Calculations on LiAuO2 (I4122) with PBE yield a theoretical density of 8.02 g/cm³ and an E_coh of 3.64 eV per atom.
With PBE, we obtain for VMnFe4Si2 (I41/amd, tetragonal) a theoretical density of 7.28 g/cm³, an energy relative to competing phases of 10 meV atom⁻¹, an E_coh of 5.18 eV per atom and a DOS(E_F) of 0.94 per eV per atom.
With PBE, we obtain for LaCuZn2 (Cmcm, orthorhombic) a theoretical density of 7.10 g/cm³, an E_coh of 2.80 eV per atom and a DOS(E_F) of 0.52 per eV per atom.
With r2SCAN, we obtain for Co2BeSi (P21, monoclinic) a mean atomic volume of 9.8 A^3/atom.
With PBE, we obtain for Rb3BO3 (P63/m) a net spin moment of 0.00 μ_B/atom.
Calculations on LaZrGe (I4/mmm, tetragonal) with r2SCAN yield a formation energy from the elements of -0.75 eV per atom.
Calculations on K2MnSe2 (Ibam, orthorhombic) with HSE06 yield a calculated band-gap energy of 3.11 eV.
With r2SCAN+U, we obtain for LiFe2F6 (C2) a theoretical density of 3.96 g/cm³ and an energy relative to competing phases of 16 meV atom⁻¹.
With r2SCAN, we obtain for Rb2NiMn2O6 (C2/m, monoclinic) (remark: the magnetic order is undecided) a net spin moment of 0.36 μ_B/atom.
With PBE, we obtain for NaCrTe2 (Fd-3m) a mean atomic volume of 26.1 A^3/atom.
Calculations on CuAlSi2P4 (I-42m, tetragonal) with r2SCAN+rVV10 yield a mean atomic volume of 18.3 A^3/atom.
Calculations on KNb(CN)4 (P422, tetragonal) with PBEsol yield a calculated minimum direct energy gap of 0.26 eV.